chalcopyrite silver gallium disulfide, neutral silver monovacancy, 32-site supercell / r2SCAN / mean outward shift of the defect site's first shell of neighbours -0.128 Å / largest shift of a host atom 0.140 Å
GaAl4As5 (gallium aluminum arsenide) (Imm2), neutral arsenic antisite on the aluminum site (site 2 of 2), 30-site supercell / PBE / mean outward shift of the defect site's first shell of neighbours 0.137 Å / largest shift of a host atom 0.143 Å